[HSE06 hybrid DFT] α-quartz silica (space group P3₂21), F–vacancy complex (F_{O}–V_{Si}), charge -2, spin 1/2, about C1 symmetry, nucleus: Si with 4 O at 1.60 to 1.65 Å, 1.6 Å from the atom with the most spin (remark: HSE06, which gave the structure, may spread the hole too far; the isotropic part lacks core polarization): isotropic hyperfine constant a(²⁹Si) = 34.1 MHz, b(²⁹Si) (A∥ = a + 2b) = -1.69 MHz
[DD-PBE0 on HSE06 geometries] zinc-blende Si₀.₅Ge₀.₅, Si self-interstitial (Siᵢ), an ordered alloy, charge -1, spin 1/2, about C1 symmetry, nucleus: Si with 3 Ge at 2.34 to 2.56 Å and 1 Si at 2.46 Å, part of the defect, 2.55 Å from the atom with the most spin (remark: the state is in doubt; probably depends on the cell's size; the isotropic part lacks core polarization): isotropic hyperfine constant a(²⁹Si) = -10.9 MHz, b(²⁹Si) (A∥ = a + 2b) = -16.4 MHz
[r2SCAN on HSE06 geometries] silicon, N–vacancy complex (N_{Si}–V_{Si}), charge 0, spin 1/2, about Cs symmetry, nucleus: Si with 4 Si at 2.35 to 2.36 Å, 5.88 Å from the atom with the most spin (remark: the isotropic part lacks core polarization): isotropic hyperfine constant a(²⁹Si) = -13.2 MHz, b(²⁹Si) (A∥ = a + 2b) = -1.72 MHz
[HSE06 hybrid DFT] sinoite (disilicon dinitride oxide), C–vacancy complex (C_{N}–V_{O}), charge 0, spin 1/2, about C1 symmetry, nucleus: Si with 1 O at 1.63 Å and 3 N at 1.71 to 1.73 Å, 4.43 Å from the atom with the most spin (remark: the isotropic part lacks core polarization): isotropic hyperfine constant a(²⁹Si) = -6.48 MHz, b(²⁹Si) (A∥ = a + 2b) = -0.66 MHz
[r2SCAN on HSE06 geometries] beta-silicon nitride, As at the Si position (As_{Si}), charge -2, spin 1/2, about C1 symmetry, nucleus: Si with 4 N at 1.71 to 1.77 Å, 3.11 Å from the atom with the most spin (remark: this charge is never the stable one; the isotropic part lacks core polarization): isotropic hyperfine constant a(²⁹Si) = -16.6 MHz, b(²⁹Si) (A∥ = a + 2b) = -1.06 MHz
[PBEsol on HSE06 geometries] 4H-silicon carbide (space group P6₃mc), B–B complex (B_{C}–B_{C}), 4H polytype, charge +1, spin 1/2, on the quasi-cubic site of C and the quasi-cubic site of C, about C1 symmetry, nucleus: Si with 3 C at 1.88 to 1.89 Å and 1 B at 1.95 Å, 3.46 Å from the atom with the most spin (remark: probably depends on the cell's size; the isotropic part lacks core polarization): isotropic hyperfine constant a(²⁹Si) = 5.11 MHz, b(²⁹Si) (A∥ = a + 2b) = -3.17 MHz